Calculated properties

Crystal  Space group  Case  Functional  Remark  Result
polar Pca2₁ HfO2 with cation-site fractions of 6.25% La and 3.12% W  -  stress-free, one quasi-random Hf29La2WO64 cell  r²SCAN+rVV10  not checked against measurements  ε_∞ (mean) 4.80
conversion of adsorbed NH2 and adsorbed oxygen into adsorbed NH and adsorbed OH on Hf/N-terminated HfN(100)  -  -  harmonic transition-state theory on rev-vdW-DF2  this method missed its lab check on barriers  log10 of the forward rate coefficient in s⁻¹ per surface site at 200 °C, for unit coverages of the reactants 9.2; log10 of the forward rate coefficient in s⁻¹ per surface site at 300 °C, for unit coverages of the reactants 9.9; log10 of the forward rate coefficient in s⁻¹ per surface site at 400 °C, for unit coverages of the reactants 10.3; log10 k_b (s⁻¹ per site, unit coverages) at 300 °C 11.8
bare InAs(110)  -  etch step *InBr2 + Br2(g) → *InBr2-Br + Br (on 1 As), where Br is shared with In (Br2 splitting its Br-Br bond; once the site has reacted with 2 Br2), 1.57 nm² cell  HSE06-D3(BJ)//r²SCAN+rVV10  not checked against measurements  reaction energy relative to the separated reactants -2.98 eV
oxidative addition reaction Mo(C6H6)(CO)2 + H2O → MoH(C6H6)(OH)(CO)2 in the gas phase  -  -  transition-state theory with Eckart tunneling on PBE0-D3(BJ)//ωB97X-D3(BJ)  the same calculation in ωB97M-V missed its lab check on rates; may be far slower at low pressure  log10 of the high-pressure-limit rate constant (cm³ molecule⁻¹ s⁻¹) at 100 °C -17.3; log10 of the high-pressure-limit rate constant (cm³ molecule⁻¹ s⁻¹) at 200 °C -16.5; log10 of the high-pressure-limit rate constant (cm³ molecule⁻¹ s⁻¹) at 300 °C -15.9; log10 of the high-pressure-limit rate constant (cm³ molecule⁻¹ s⁻¹) at 400 °C -15.4
Si dangling bond back-bonded to three C atoms near the interface of SiO2 on the polar (0001) and (000-1) faces of 4H-SiC  -  0.8 Å into the 4H-SiC from interface 1, the Si face, (0001), of 4H-SiC against SiO2, total charge 0, reaction: Si-F + H2O → Si-OH + HF  r²SCAN+rVV10 + transition-state theory with a kT/h prefactor  one path at one site in one model; not checked against measurements  log10 k_f (k_f in s⁻¹, ZPE-corrected) at 125 °C -19.2; log10 k_f (k_f in s⁻¹, ZPE-corrected) at 400 °C -5.9; log10(k_rev/s⁻¹) with zero-point energy correction at 125 °C -14.2; log10(k_rev/s⁻¹) with zero-point energy correction at 400 °C -2.9
α-cristobalite SiO2(101) surface with 4.9 NH2/nm²  -  band of the antisymmetric Si-C stretch of CH3 bonded to Si (mixed with the symmetric Si-N stretch of NH bonded to two Si; the higher in wavenumber of 2 such; one mode per cell) at the reacting site after the step N-H* + SiMe3(NMe2) → N-SiMe3* + HNMe2, 1.6 nm² cell  rev-vdW-DF2  such values missed their lab check in r2SCAN+rVV10; one of several forms of this termination; the product may have lower forms  band position (harmonic approximation) 706 cm-1
Ru(0001)-(2×2)-O (hcp hollow, 1/4 ML)  -  band of the symmetric Ti-N stretch of N bonded to two C and Ti (one mode per cell) at the reacting site after the step Ti(NMe2)4 → Ti(NMe2)3* + NMe2*, 1.0 nm² cell  PBEsol  the product may have lower forms  average bond length for the stretching mode 1.936 Å
ligand redistribution ScBr3(g) + BCl3(g) → ScBr2Cl(g) + BBrCl2(g)  -  -  ωB97X-D3(BJ)  -  ΔS of reaction at 1 bar and 298 K 20.7 J/(mol K); ΔZPVE from reactants to products -0.6 kJ/mol
monoclinic ZrO2  P21/c  Ta on Zr's site next to Y on Zr's site, in its lowest form at each charge  HSE06  the supercell may bias an open shell's anisotropy; not checked against measurements  hydrostatic strain-induced shift in formation energy for charge state q = +1 at ΔV/V = -1.5%, with E_F at the valence band maximum 42 meV; hydrostatic strain-induced shift in formation energy for charge state q = +1 at ΔV/V = +1.5%, with E_F at the valence band maximum -69 meV; change in defect formation energy at -2% biaxial strain in the (001) plane for charge state +1, with the Fermi level at the VBM 22 meV; change in defect formation energy at +2% biaxial strain in the (001) plane for charge state +1, with the Fermi level at the VBM -103 meV; change in defect formation energy at -1% strain under uniaxial stress along [100], charge state +1, Fermi level at the VBM 4 meV; change in defect formation energy at +1% strain under uniaxial stress along [100], charge state +1, Fermi level at the VBM -14 meV
reaction Cu(hfac)(vtms)* → Cu(vtms)* + hfac* on Al/Cu-terminated η2-CuAl(001) (axes b < c < a)  -  hfac: hexafluoroacetylacetonate, vtms: vinyltrimethylsilane, SiC5H12  harmonic transition-state theory on optB88-vdW//rev-vdW-DF2  the same calculation in rev-vdW-DF2 missed its lab check on barriers; it probably has a faster way to split  log₁₀ of the forward rate constant k_f (s⁻¹) at 200 °C 9.8; log₁₀ of the forward rate constant k_f (s⁻¹) at 300 °C 10.3; log₁₀ of the forward rate constant k_f (s⁻¹) at 400 °C 10.6; log10 k_b (s⁻¹ per site, unit coverages) at 300 °C 7.4; reactive sticking coefficient at 300 °C (log10) 0.0
SiCl2OCH3* → CH3O* + SiCl2* on the Si-terminated HfSi(210) surface (b < c < a)  -  -  harmonic transition-state theory on r²SCAN+rVV10//rev-vdW-DF2  the same calculation in rev-vdW-DF2 missed its lab check on barriers  log₁₀ of the forward rate constant k_f (s⁻¹) at 200 °C 5.8; log₁₀ of the forward rate constant k_f (s⁻¹) at 300 °C 7.1; log₁₀ of the forward rate constant k_f (s⁻¹) at 400 °C 8.1; log10 k_b (s⁻¹ per site, unit coverages) at 300 °C 8.1
wurtzite ZnO  P63mc  Ru on Zn's site, net spin 5 μB at charge +1 and 4 μB at charge 0  r2SCAN  one charge would lose its carrier to a band  total mass-weighted distortion ΔQ (+1/0) 4.06 amu^½ Å; maximum displacement of any atom between the q = +1 and q = 0 geometries 0.33 Å
polar orthorhombic (Pca21) ZrO2 with La on 6.25% of the cation sites and compensating vacancies on 1.56% of the O sites  -  clamped to the polar phase's (111) plane at -2% biaxial strain, in its own lowest orientation, one quasi-random Zr30La2O63 cell  r2SCAN  not checked against measurements  smallest pseudocubic lattice constant 5.086 Å; intermediate pseudocubic lattice constant 5.123 Å; long-axis lattice parameter of the pseudocubic cell 5.272 Å
non-crystalline In–Ga–Zn oxide with [In]:[Ga]:[Zn] = 10:1:1  -  In atom (bonded to 5 O; 3.65 Å from the defect) at an O vacancy (charge 0; the missing O was bonded to 2 In, 1 Ga and 1 Zn; nearest metals In at 1.4 Å, Ga at 1.7 Å, In at 2.5 Å, Zn at 2.6 Å and In at 3.5 Å)  HSE06 on r²SCAN geometries  such values missed their lab check, which had only other elements; a learned potential made the glass  C_Q(¹¹⁵In) 203 MHz
GeSe in the amorphous state  -  reaction Ge-Ge + H2O → Ge-OH + H-Ge of one molecule with one Ge-Ge bond, at one 2.65 Å bond picked for a low transition state, with the attacked Ge bonded to 2 Se and 2 Ge, and the leaving Ge to 2 Se and 2 Ge at angles of 99°, 108° and 140° to the bond  rev-vdW-DF2 on r²SCAN+rVV10 geometries  barely checked against measurements; a learned potential made the glass; probably about 0.2 eV too low, to judge by coupled cluster on molecules; the highest of 2 saddles  transition-state energy relative to the gas-phase molecule and pristine glass 0.89 eV; activation energy relative to the molecule's lowest-energy state next to the bond 0.73 eV
copper  Fm-3m, #225  substitutional-interstitial V-O pair (V on the Cu site), 108-site supercell, 4.09 Å apart, sharing 1 host neighbour, O beside 6 Cu  r2SCAN  -  excess relaxation volume of the pair over the two separated defects combined -0.1 Å^3; max. displacement of a matrix atom 0.21 Å; q_Bader(V) 1.03 e; shortest vanadium-copper distance 2.49 Å; V off-site displacement 0.04 Å; q_Bader(O) -1.15 e